Computed values

| Compound | Space group | System | Theory | Result |
|---|---|---|---|---|
| KSbHf2O6 | I-42m, #121 | - | PBEsol | volume 13.1 Å³/atom |
| LuAlO3 | P6_3/mmc, #194 | -1% equibiaxial strain in (10-10) | PET-OMAD-S (machine-learned potential) | volume 11.2 Å³/atom |
| InBSb2 | P3m1, #156 | - | LDA | volume 24.4 Å³/atom |
| Al4N3F3 | C2, #5 | +2% equibiaxial strain in (001) | r2SCAN | calculated band gap 3.61 eV |
| Li2PbSn | P4/mmm, #123 | - | vdW-DF-cx | elastic constant C44 20.24 GPa; Poisson's ratio (Hill average) 0.315; longitudinal speed of sound in a polycrystal 2.853 km/s; transverse speed of sound in a polycrystal 1.483 km/s; elastic Debye temperature 177.9 K |
| Pt2Pd3Ge2Sn3 | P3m1, #156 | - | SCAN | density of states within about 0.2 eV of the Fermi level 0.450 states/eV per atom |
| MgPbAs2 | P3m1, #156 | - | PBEsol+D3 | formation energy -0.08 eV/atom |
| MgSnN2 | P3m1, #156 | P = 12 GPa | PBEsol | change in volume -7.855 % |
| Pd2Ni2SiGe3 | Pm | +1.5% uniaxial strain along [100] | MACE-MPA-0 (machine-learned potential) | energy relative to the unstrained cell 0.943 meV/atom; uniaxial stress, positive in tension 1.365 GPa |
| In3AlP4 | Cm | on the lattice of Ga3AlP4 | PBEsol | hole mass (harmonic mean over directions) 0.261 m_e |
| ZrMoPt4Si6 | Pm | -1.5% uniaxial strain along [001] | WC | density of states within about 0.4 eV of the Fermi level 0.283 states/eV per atom |
| MnFe2Ni9 | Cmmm | +0.8% biaxial strain in the (001) plane | PBEsol | lattice constant a 4.987 Å; lattice constant b 14.96 Å; lattice constant c 3.463 Å; density 8.934 g/cm³; mean distance to the nearest neighbour 2.459 Å; shortest distance from Mn to its first shell of neighbours 2.487 Å |